A substitutional sulfur dopant adjacent to a substitutional boron dopant (S_{Si}–B_{Si}) in diamond cubic elemental silicon [Fd-3m] (charge 0, spin 1/2, about C3v symmetry, nucleus: Si with 1 S at 2.33 Å and 3 Si at 2.34 to 2.37 Å, 4.37 Å from the atom with the most spin, mean of 3 alike) was studied in DFT-HSE06 (remark: probably depends on the cell's size; the isotropic part lacks core polarization), where its isotropic ²⁹Si hyperfine coupling a equals -3.77 MHz and its axial ²⁹Si hyperfine coupling b (A∥ = a + 2b) equals -3.97 MHz.